DFT results

With hybrid DFT (HSE06), we obtain for an N dangling bond (backed by three Ga) with O in place of the N near the interface of Si3N4 on the polar faces of GaN (1.0 Å deep in GaN, interface 2, N-face (000-1) GaN/Si3N4) (remark: one site in one model) a net spin magnetic moment in charge state 0 of 0.00 μB, a d(O–Ga), shortest bond of the O atom, q = 0 of 1.883 Å and an intrinsic atomic orbital (IAO) partial charge of O in charge state 0 of -0.74 e. With LAK on r2SCAN geometries, we obtain for an O atom (bonded to 3 In and 1 Zn; 3.32 Å from the defect) at an O vacancy (charge 0; the missing O was bonded to 1 In and 3 Zn; nearest metals In at 1.5 Å, Zn at 1.7 Å, Zn at 2.4 Å, Zn at 2.4 Å and In at 3.4 Å) in a-In-Zn-O (cation ratio In:Zn = 1:1) (remark: such values missed their lab check; a learned potential made the glass) a ¹⁷O quadrupolar coupling constant C_Q of -1.88 MHz. Calculations on the etch step (*Si)GeBr3 → *SiBr + GeBr2(g) (GeBr2 leaving) on mono-H-terminated Si(111), one H per top-layer Si (surface area of 1.15 nm² per cell) with rev-vdW-DF2//r2SCAN+rVV10 (remark: r2SCAN+rVV10 missed its lab check on barriers) yield a kinetic barrier of 0.88 eV and an activation energy of the reverse reaction, measured from the adsorbed products of 0.71 eV. With rev-vdW-DF2 on r2SCAN+rVV10 geometries, we obtain for one Re atom on free-standing monolayer h-BN with a four-atom hole (one B and its three neighbours) (remark: the same calculation in r2SCAN+rVV10 missed its lab check; a second code binds it more weakly) a binding strength at the deepest site, measured from the isolated atom (positive if bound) of 3.52 eV. With DFT (r2SCAN), we obtain for an O atom (bonded to 1 In, 1 Ga and 2 Zn; 3.61 Å from the defect) at an O vacancy holding one H (charge +1; as H on metal; the missing O was bonded to 1 In, 1 Ga and 2 Zn; nearest metals Zn at 1.7 Å, Zn at 1.8 Å, Ga at 2.1 Å, In at 3.0 Å and Zn at 3.2 Å) in a-InGaZnO4 cooled at a rate of 3 × 10¹² K/s (remark: not checked against measurements; a learned potential made the glass; includes a lasting rearrangement of the glass; without the cell's charged background, about 0.2 eV higher per unit of positive charge; with the core hole its sign may differ) a ΔE_B(O 1s, initial state) with respect to the pristine-film O average of 0.33 eV and a defect-induced initial-state shift in the O 1s binding energy of the same atom of -0.05 eV. Calculations on the reaction Ge (second layer) + Si (top layer) → Ge (top layer) + Si (second layer) (direct exchange between the top two layers; the two bonded atoms swap places directly, with no adatom or vacancy to help) on H/Si(001)-(2×1) with ε∥ = +1.5% (A = 2.44 nm² per surface cell) with r2SCAN+rVV10 (remark: a bare dimer is flat rather than buckled in some state; on this stretched face a flat dimer may be lower) yield a zero-point energy difference between transition state and initial state of -0.09 eV and a zero-point energy correction to the reaction energy of -0.01 eV. Calculations on B-Y co-doped wurtzite AlN with 12.5% B and 12.5% Y on the cation sites (fully relaxed, single Al36B6Y6N48 SQS) with r2SCAN+rVV10 yield a Q_Bader(Al), mean of 2.49 e, a Q_Bader(Y), mean of 1.98 e, a Q_Bader(B), mean of 2.24 e and a Q_Bader(N), mean of -2.40 e. Calculations on the model's only Mo atom bonded to nine Mo in the electrode in a stack of Mo(110)–amorphous Al2O3–Mo(110) junction with O added at an areal density of 6.2 nm⁻² with PBEsol on r2SCAN geometries (remark: atoms' shifts narrowly missed their lab check; one small model of the interface; the stack has a lower, rebuilt form) yield an initial-state Mo 3d core-level shift relative to the average line inside the electrode of -0.12 eV. Calculations on a pair of neutral Ne and Sb atoms in vacuum (most stable electronic state found) with scalar-relativistic r2SCAN yield a highest occupied molecular orbital energy at a separation of 1.8 Å of -4.02 eV, a highest occupied molecular orbital energy at a separation of 2 Å of -4.09 eV, a highest occupied molecular orbital energy at a separation of 2.2 Å of -4.60 eV, a highest occupied molecular orbital energy at a separation of 2.4 Å of -5.02 eV, a highest occupied molecular orbital energy at a separation of 2.6 Å of -5.31 eV and a highest occupied molecular orbital energy at a separation of 2.8 Å of -5.51 eV. Calculations on SiHN(CH3)2(ads) → SiN(CH3)2(ads) + H(ads) on Si-terminated PtSi(011) (axes b < a < c) with optB88-vdW//rev-vdW-DF2 (remark: the same calculation in rev-vdW-DF2 missed its lab check) yield a transition-state energy relative to the adsorbed reactant of 0.45 eV. Calculations on 3R-Ta2CS2 (R-3m) (r2SCAN structure) with HSE06 + Boltzmann transport with a constant mean free path (remark: the same calculation in r2SCAN missed its lab check; without dispersion, so weakly bound layers or chains may lie too far apart; so anisotropic that a polycrystal's value can lie far from the mean; numerically unsure, as it hardly conducts in one direction) yield a Hall carrier density at 295 K from the absolute value of the average Hall coefficient of 1.62 ×10²² cm⁻³. With HSE06 on r2SCAN geometries, we obtain for an In atom (bonded to 5 O at 2.09 to 2.21 Å) in a-In-Zn-O (cation ratio In:Zn = 2:1) (defect-free, melt-quenched sample 2) (remark: such values missed their lab check, which had only other elements; a learned potential made the glass) a nuclear quadrupole interaction constant C_Q(¹¹⁵In) of 332 MHz. With PBEsol + Boltzmann transport with a constant relaxation time, we obtain for NiSb2 (Pnnm) (r2SCAN structure, axes c < a < b) (remark: the same calculation in r2SCAN missed its lab check on Hall coefficients for a constant mean free path; the mean Hall coefficient's sign depends on the scattering that is assumed) a weak-field ordinary Hall coefficient at 295 K with the magnetic field along the a axis of 1.38 ×10⁻¹⁰ m³/C, an initial slope dρ_H/dB of the ordinary Hall resistivity for B ∥ b at 295 K (negative if electron-like) of 2.48 ×10⁻¹⁰ m³/C, a R_H (ordinary, B → 0, B ∥ c, T = 295 K, negative if electron-like) of -0.229 ×10⁻¹⁰ m³/C and an orientationally averaged weak-field ordinary Hall coefficient at 295 K of 1.21 ×10⁻¹⁰ m³/C. With optB88-vdW//rev-vdW-DF2, we obtain for the decomposition of surface-bound CH2CO to surface-bound CHCO and hydrogen adatom on Rh(111) (remark: not checked against measurements) an energy change of the surface reaction, each species adsorbed on its own of -0.12 eV. Calculations on an isolated pair of neutral S and W atoms (lowest electronic state found, spin-unrestricted) with scalar-relativistic r2SCAN yield a net number of unpaired electrons at 0.6 Å of 0.00, a net number of unpaired electrons at 0.7 Å of 2, a net number of unpaired electrons at 0.8 Å of 0.00, a net number of unpaired electrons at 0.9 Å of 0.00, a net number of unpaired electrons at 1 Å of 0.00 and a net number of unpaired electrons at 1.1 Å of 0.00. With harmonic transition-state theory on rev-vdW-DF2, we obtain for the reaction N2H4* → NH2NH* + H* on Mo(110) precovered with 12.5 NH per nm² (1.12 nm² cell) (remark: this method missed its lab check on clean surfaces' barriers; the barrier may be too high, as the path starts above the reactants' lowest state; any barrier to entering the layer is left out) a log10 γ (reaction probability per gas-phase collision with the surface, no blocking by the layer, 300 °C) of -5.7. With hybrid DFT (HSE06), we obtain for Pb on Hf's site in monoclinic HfO2 (P21/c) (in its lowest form at each charge) (remark: not checked against measurements) a defect level E(0/-2) − E_v, hydrostatic strain with ΔV/V₀ = -1.5% of 3.324 eV, a defect level E(0/-2) − E_v, hydrostatic strain with ΔV/V₀ = +1.5% of 3.078 eV, a CTL (0/-2) referenced to the valence band edge, -2% in-plane biaxial strain on (001) of 3.505 eV, a CTL (0/-2) referenced to the valence band edge, +2% in-plane biaxial strain on (001) of 2.923 eV, a (0/-2) charge transition level above the VBM at -1% strain under uniaxial stress along [100] of 3.273 eV and a (0/-2) charge transition level above the VBM at +1% strain under uniaxial stress along [100] of 3.121 eV. Calculations on an oxygen adatom on palladium (111) with DFT (PBEsol) (remark: the same calculation in r2SCAN+rVV10 missed its lab check on barriers) yield an E_d (hopping, easiest direction) of 0.609 eV. Calculations on the reaction O-H* + Ru(tmm)(CO)3 → O-Ru(CO)3(tmm·H)* (Ru(tmm)(CO)3 = tricarbonyl(trimethylenemethane)ruthenium) at a full inhibitor layer of acetylacetone (enol) (bound by Hacac + OH* → C5H7O2* + H2O; 3.0 per nm²) on hydroxylated monoclinic ZrO2(-111), with 4.5 bridging OH per nm² (1.33 nm² cell, gas at 10 Pa) with transition-state theory on r2SCAN+rVV10 (remark: not checked against measurements; from a constrained structure, not a true saddle; with estimated vibrations) yield an Arrhenius activation energy of the surface reaction starting from the adsorbed state at 250 °C of 3.38 eV, a log10 of the frequency factor for reaction of the adsorbed molecule in s⁻¹ at 250 °C of 13.2, a lg(k/s⁻¹) for the reaction starting from the adsorbed state, 250 °C of -19.3 and a log10 of the reactive sticking probability at 250 °C of -33.4. With DD-PBE0 on r2SCAN geometries, we obtain for a single interstitial Ir atom in a-HfO2 (charge +1, Fermi level at the gap centre, ⟨lowest-energy site⟩ averaged over the simulation cells) (remark: not checked against measurements; a learned potential made the glass; the glass settled further in some cells) a solution energy relative to a free Ir atom of -4.08 eV. Calculations on Cu on Al's site in In3AlAs4 (P-43m) (an ordered alloy) with G0W0@r2SCAN + r2SCAN+rVV10 relaxation energies (remark: spin-orbit coupling matters here, and is left out; less sure for a partly filled d or f shell; not converged with the cell's size; not checked against measurements) yield a double acceptor level (−1/−2) above E_v of 0.72 eV. Calculations on the gas-phase dissociative ionization e⁻ + ZrCpCl2 → ZrCpCl⁺ + Cl + 2 e⁻ with B2GP-PLYP-D3(BJ)//ωB97X-D3(BJ) (remark: not checked against measurements) yield a reaction threshold energy from thermochemistry at 0 K of 11.48 eV. Calculations on fluorine trapped by the nickel vacancy in NiAl (nickel monoaluminide) (Pm-3m) (F coordinated by 2 Al) with DFT (r2SCAN) (remark: rough, from a coarse k-mesh) yield a relaxation volume of 2.9 Å³. With HISS, we obtain for the •Ga≡N3 defect near the interface of SiO2 on polar-face GaN (0.7 Å into the GaN from interface 1, the Ga face, (0001), of GaN against SiO2, total charge 0, reaction: among the atoms of Ga• + HF, a step that breaks Ga-O, Ga-F, Ga-O and O-H and forms Ga-F and H-H) (remark: one path at one site in one model; a more direct path may be much lower; an end point may not be fully relaxed; may include a change elsewhere in the stack; more than one step, with one saddle converged; not checked against measurements) a reverse activation energy of 0.94 eV. Calculations on a Ge dangling bond backed by two Si and one Ge near the interface of SiO2 on relaxed Si0.5Ge0.5(001) (0.9 Å into the Si0.5Ge0.5 from interface 1, total charge 0, reaction: Ge• + H2O → Ge-OH + H) with r2SCAN + transition-state theory with a kT/h prefactor (remark: one path at one site in one model; the released atom ends up bonded, not free; not checked against measurements) yield a log10 of the forward rate constant (s⁻¹) from the ZPE-corrected barrier at 125 °C of 3.8 and a log10 of the forward rate constant (s⁻¹) from the ZPE-corrected barrier at 400 °C of 7.8. With DFT (r2SCAN), we obtain for a Zn atom (bonded to 4 O; 2.88 Å from the defect) at an O vacancy holding two H (charge +2; as one H on metal and a hydroxyl; the missing O was bonded to 2 In and 1 Ga; nearest metals Ga at 1.7 Å, In at 2.1 Å, Zn at 3.2 Å, In at 3.3 Å and Zn at 3.4 Å) in amorphous 5:1:6 indium-gallium-zinc oxide (remark: not checked against measurements; a learned potential made the glass; without the cell's charged background, about 0.2 eV higher per unit of positive charge; with the core hole its sign may differ) a ΔE_B(Zn 1s, initial state) with respect to the pristine-film Zn average of -0.09 eV and a defect-induced initial-state shift in the Zn 1s binding energy of the same atom of 0.06 eV. Calculations on anatase TiO2 (110) (bulk I41/amd, free-standing slab, 13 cation layers) (without adsorbed species) with HSE06 on r2SCAN+rVV10 geometries (remark: not checked against measurements; the k-mesh can miss a band edge) yield an E_ea relative to the bulk conduction-band edge (mean of both sides) of 4.37 eV. Calculations on an In atom (bonded to 6 O at 2.10 to 2.26 Å) in amorphous 4:1:1 indium-gallium-zinc oxide (defect-free, melt-quenched sample 2) with r2SCAN with semicore states (remark: such values missed their lab check, which had only other elements; a learned potential made the glass) yield a nuclear quadrupole interaction constant C_Q(¹¹⁵In) of 155 MHz. With rev-vdW-DF2, we obtain for Ta(CH3)/Al3Ta(110) (Al-terminated) a nearest-neighbor distance from adsorbate Ta to surface Ta of 2.61 Å, a d_min(Ta–Al), adsorbate Ta to surface Al of 2.73 Å, a Ta–C bond length in the adsorbate of 2.16 Å and a longest C–H bond in the adsorbed species of 1.11 Å. Calculations on the gas-phase dissociation Rh(OMe)2 → Rh(OMe) + OCH3 with r2SCAN-D4//ωB97X-D3(BJ) (remark: not checked against measurements) yield a 0 K bond dissociation energy of 3.25 eV. Calculations on Sr-Ge co-doped wurtzite AlN with 4.17% Sr and 4.17% Ge on the cation sites (fully relaxed, single Al44Sr2Ge2N48 SQS) with r2SCAN+rVV10 yield an ε_11^S (static, ⊥ c) of 8.22 and a low-frequency dielectric constant for E ∥ c, clamped cell of 10.26. Calculations on gaseous Co(SiH3)⁻ (quartet, anion of: (silyl)cobalt) with ωB97M-V//ωB97X-D3(BJ) (remark: the doublet is spin-contaminated, so the true gap may differ much; a ground state's spin is unsure) yield a relative electronic energy of the doublet state (quartet = 0) of 0.03 eV.